Sn-doped m-ZrO2 (P21/c), 6.25 cat% Sn (in-plane lattice fixed to the polar phase's (001) plane at +2% biaxial strain, most stable orientation of this phase, one Zr30Sn2O64 special quasirandom structure) was studied in r2SCAN (remark: not checked against measurements), where its mean static dielectric constant at fixed strain equals 20.1, its clamped static ε⊥ with the long axis and the twofold axis in-plane equals 22.9, its direction-averaged optical permittivity equals 4.81, its smallest eigenvalue of the static εr tensor at zero strain change equals 16.6, its intermediate principal static dielectric constant (strain-clamped) equals 20.6 and its largest principal static dielectric constant at fixed strain equals 23.0.